DFT results

Formula, Space group, expt., Theory, Remark, Formation enthalpy [eV per atom]
B2 ruthenium monosilicide, -, RuSi (phase not stated): formation enthalpy = -0.438 eV/atom (298 K), optB88-vdW, -, -0.41
MgSrGe, #187, -, GGA-PBEsol, -, -0.41
ZnBeSeTe, #160, -, GGA-PBEsol, -, -0.53
SnAuY, #186, -, LDA, doubtful: it includes the strain energy of another functional's geometry, -0.91
AlTa2Ti, #123, -, GGA-PBEsol, -, -0.06
TaZrGe2, #166, -, r²SCAN, -, -0.42
HfTiWC2, R3m, -, PBE+rVV10L, doubtful: it includes the strain energy of another functional's geometry, -0.64
cubic rubidium hexafluorogermanate, #225, -, GGA-PBEsol, -, -2.79
MoTa2B6, #166, -, PET-OMAD-S (machine-learned potential), -, -0.59
Ni3O, #182, -, GGA-PBEsol, -, -0.05
tetragonal thallium indium telluride, -, -, PET-MAD-S 1.6 (machine-learned potential), -, -0.51
strontium digermanide, #191, -, r2SCAN+D3(BJ)-ATM, -, -0.50
half-Heusler InLiGe, -, -, SCAN, -, -0.31
ordered Cd0.25Zn0.75Se, #8, -, LDA, -, -0.62
CdSrSi, #187, -, r²SCAN, -, -0.40
HgCdSeTe, #160, -, r²SCAN, doubtful: it includes the strain energy of another functional's geometry, -0.43
NbTaVC3, #107, -, MACE-MPA-0 (machine-learned potential), -, -0.52
VWC2, #187, -, GGA-PBEsol, -, -0.17
NbTiC, #160, -, optB88-vdW, doubtful: it includes the strain energy of another functional's geometry, -0.63
Al3NiPt, #156, -, GGA-PBEsol, -, -0.80
Mo6SiGe, Pm-3, -, r²SCAN, -, -0.24
AuHf2, #139, -, PET-OMat-S (machine-learned potential), -, -0.45
ZrHfSiN3, #107, -, PET-OMAD-S (machine-learned potential), -, -1.24
PbZn2S2Se, I-4m2, -, PET-OMat-S (machine-learned potential), -, -0.57